Calculations on O_i in amorphous InGaZnO₄ with a low mass density of 5.53 g/cm³ (charge -2, as an oxide ion, with O bonded to In at 2.12 Å, Ga at 2.16 Å, In at 2.17 Å, In at 2.29 Å) with r²SCAN (remark: a learned potential made the glass) yield a highest local vibrational mode frequency of the defect (harmonic, frozen host) of 529 cm^-1 and a Bader partial charge on that oxygen of -1.32 e.